Simulation summary

Pd$_2$Ge (P31m), point defect Sn$_\text{Pd}$ (11-fold site), substituted fraction x = 1/18 by r2SCAN+SOC → electronic density of states near the Fermi level (within about 0.4 eV) 0.236 states/eV per atom
Ge$_3$Si$_2$C (P3m1) by DFT-PBEsol → electronic density of states near the Fermi level (within about 0.4 eV) 0.137 states/eV per atom
Mg4IrPdGe2 (P-6m2), Sn substituting for Ge (next to 3 Ir), 25% Sn by DFT-PBEsol → electronic density of states near the Fermi level (within about 0.4 eV) 0.212 states/eV per atom
HfNiRu5Zn (Amm2) by DFT-r2SCAN → electronic density of states near the Fermi level (within about 0.4 eV) 1.030 states/eV per atom, shear modulus (VRH average) 69.84 GPa, VRH Young's modulus 190.6 GPa, mixing energy relative to HfNi$_6$Zn and HfRu$_6$Zn in the P$\bar{6}$m2 structure 12.30 meV/atom, Voigt-Reuss-Hill Poisson ratio ν$_{VRH}$ 0.364, polycrystalline longitudinal sound velocity 5.234 km/s
ZrMo$_3$C$_2$N$_2$ (C2/m) by r2SCAN-L → electronic density of states near the Fermi level (within about 0.4 eV) 0.310 states/eV per atom
Zn2Ga3AlIn2 (C2/m) by DFT-PBEsol → electronic density of states near the Fermi level (within about 0.4 eV) 0.359 states/eV per atom
CaIn$_2$SnTe$_4$ (P2/m), neutral point defect Sn$_\text{i}$, simulation box of 32 atoms by DFT (LDA) → electronic density of states near the Fermi level (within about 0.4 eV) 0.385 states/eV per atom
Zr2Rh3Si (R-3m), As substituting for Si, 1 in 4 by DFT-HSE06 → electronic density of states near the Fermi level (within about 0.4 eV) 0.467 states/eV per atom
Nb$_8$Ta$_3$AlMo$_4$ (Pm$\bar{3}$m) by DFT-PBEsol → electronic density of states near the Fermi level (within about 0.4 eV) 0.898 states/eV per atom
Mn2FeAl (F-43m) by DFT-r2SCAN → electronic density of states near the Fermi level (within about 0.4 eV) 0.919 states/eV per atom, spin polarization ratio near the Fermi energy -55.94 %
LaSc$_5$Rh$_4$ (P4/mmm), neutral point defect Sc$_\text{Rh}$ (site 2 of 2), simulation box of 40 atoms by DFT-r2SCAN → electronic density of states near the Fermi level (within about 0.4 eV) 0.681 states/eV per atom
PtIn2 (Fm-3m) by HSEsol → electronic density of states near the Fermi level (within about 0.4 eV) 0.324 states/eV per atom
Zn$_{15}$In (P$\bar{6}$m2), point defect Au$_\text{Zn}$ (site 3 of 5), substituted fraction x = 1/45 by r2SCAN+SOC → electronic density of states near the Fermi level (within about 0.4 eV) 0.197 states/eV per atom
Pd$_3$NiSn$_6$ (P2$_1$/c) by HISS → electronic density of states near the Fermi level (within about 0.4 eV) 0.313 states/eV per atom
Sr$_3$AlO (Pm$\bar{3}$m) by OFR2 → electronic density of states near the Fermi level (within about 0.4 eV) 0.683 states/eV per atom
Ti2Sn (P63/mmc), Lu substituting for Ti (11-fold site), 1 in 24 by DFT-HSE06 → electronic density of states near the Fermi level (within about 0.4 eV) 0.469 states/eV per atom
Pd7Au3Zn2 (Fmmm), Ag substituting for Zn, 1 in 6 by DFT-PBEsol → electronic density of states near the Fermi level (within about 0.4 eV) 0.748 states/eV per atom
Ti$_2$TaW$_2$N$_5$ (P3m1), neutral point defect O$_\text{i}$, simulation box of 40 atoms by r2SCAN+D3(BJ) → electronic density of states near the Fermi level (within about 0.4 eV) 0.373 states/eV per atom
RbCu$_4$Se$_3$ (P4/mmm), point defect Zn$_\text{Cu}$, substituted fraction x = 1/16 by vdW-DF3-opt2 → electronic density of states near the Fermi level (within about 0.4 eV) 0.396 states/eV per atom
TiMoNi$_2$Al$_4$ (Pmm2), neutral point defect Ni$_\text{Al}$ (next to 6 Al, 4 Mo and 2 Ni), simulation box of 32 atoms by HISS → electronic density of states near the Fermi level (within about 0.4 eV) 0.307 states/eV per atom, spin polarization ratio near the Fermi energy 7.95 %, total spin magnetic moment of the cell 5.023 μ_B, largest local magnetic moment (spin contribution) 0.549 μ_B
CaAu$_6$Zn$_6$ (C2/m), point defect Ga$_\text{Zn}$ (site 2 of 2), substituted fraction x = 1/12 by DFT-r2SCAN → electronic density of states near the Fermi level (within about 0.4 eV) 0.273 states/eV per atom
Ti$_{13}$Nb$_3$ (Amm2), point defect Hf$_\text{Ti}$ (site 1 of 7), substituted fraction x = 1/26 by DFT-HSE06 → electronic density of states near the Fermi level (within about 0.4 eV) 0.781 states/eV per atom
Mg$_5$Rh$_4$Ga$_2$ (P$\bar{1}$), neutral point defect V$_\text{Ga}$, simulation box of 33 atoms by DFT-HSE06 → electronic density of states near the Fermi level (within about 0.4 eV) 0.241 states/eV per atom
Sc$_2$ZnAl$_3$ (Pmm2) by DFT-HSE06 (remark: doubtful) → electronic density of states near the Fermi level (within about 0.4 eV) 0.395 states/eV per atom
Ti$_4$MoC$_4$N (R$\bar{3}$m), point defect O$_\text{N}$, substituted fraction x = 1/4 by r2SCAN+D3(BJ)-ATM → electronic density of states near the Fermi level (within about 0.4 eV) 0.349 states/eV per atom
MgLaRu (P31m), neutral point defect H$_\text{i}$, simulation box of 27 atoms by BEEF-vdW → electronic density of states near the Fermi level (within about 0.4 eV) 0.545 states/eV per atom
PdNi$_7$GeSi$_7$ (Pm) by r2SCAN+rVV10 → electronic density of states near the Fermi level (within about 0.4 eV) 0.274 states/eV per atom
niobium monosulfide (P3m1), vanadium substituting for Nb, substituted fraction x = 1/18 by DFT-HSE06 → electronic density of states near the Fermi level (within about 0.4 eV) 0.488 states/eV per atom
MgLa$_2$Ir$_4$Si$_3$ (C222), point defect Ru$_\text{Ir}$ (site 2 of 3), substituted fraction x = 1/12 by DFT-HSE06 → electronic density of states near the Fermi level (within about 0.4 eV) 0.428 states/eV per atom
Cr3Si-type Ti$_3$Pt, point defect Re$_\text{Ti}$, substituted fraction x = 1/24 by DFT-HSE06 → electronic density of states near the Fermi level (within about 0.4 eV) 0.764 states/eV per atom
ZrMnCu4 (F-43m) by DFT (LDA) → electronic density of states near the Fermi level (within about 0.4 eV) 0.991 states/eV per atom, spin polarization ratio near the Fermi energy -54.59 %, shear modulus (VRH average) 63.67 GPa, VRH Young's modulus 168.9 GPa, single-crystal elastic constant C11 240.6 GPa, single-crystal elastic constant C12 122.6 GPa
Ca$_2$MnPd$_3$As$_4$ (P$\bar{4}$m2), neutral point defect Mn$_\text{Pd}$ (4-fold site), simulation box of 30 atoms by DFT-PBEsol → electronic density of states near the Fermi level (within about 0.4 eV) 0.510 states/eV per atom, spin polarization ratio near the Fermi energy -9.11 %, total spin magnetic moment of the cell 13.65 μ_B, largest local magnetic moment (spin contribution) 3.381 μ_B